Calculated properties

The neutral cesium self-interstitial (Cs_{i}) in B2 cesium chloride (32-atom supercell) was studied in PBEsol, where its net spin magnetic moment per cell equals 1 μB and its largest local magnetic moment (spin contribution) equals 0.076 μB.
Within PBE, SnSiC2 (space group P3m1, trigonal) is found to have a bulk modulus K of 159 GPa.
The (001) surface of GaNbSi2 (gallium niobium silicide) (space group P2_1, monoclinic) (d_slab = 10.0 Å) was studied in PBEsol, where its N(E) within ~0.2 eV of EF equals 0.407 states/eV per atom.
Within PBE, the (100) surface of TiPtSi2 (space group Pmn21) (8.1 Å film) is found to have a N(E) within ~0.2 eV of EF of 0.487 states/eV per atom.
a (11-20)-oriented In2AlP2As surface (space group P3m1, trigonal) (d_slab = 8.2 Å) was studied in HSEsol, where its calculated minimum direct band gap equals 2.146 eV.
Within MACE-MPA-0 (machine-learned potential), an iron-on-nickel substitution (Fe_{Ni}) in PtNiCuAl3 intermetallic (space group R3m, rhombohedral) (1 out of 4) is found to have a substitutional energy of 0.4 eV.
Within LDA, a (010)-oriented MnP-type palladium monosilicide surface (d_slab = 6.9 Å) is found to have a surface energy of 1.8 J m-2.
ZrTiW12 (space group Cmmm) was studied in r2SCAN, where its ΔEf equals 0.0 eV/atom.